Formula  Space group  Theory  Drude plasma frequency for E ∥ a [eV]  b-axis plasma frequency [eV]  Plasma frequency along the c axis [eV]  Largest principal value of the plasma frequency tensor [eV]
Ag3CdIn4  P1, #1  r2SCAN+rVV10  5.97  5.89  5.53  6.25
ordered YTe0.5Se0.5  R-3m, #166  r2SCAN+rVV10  3.74  3.74  2.08  3.74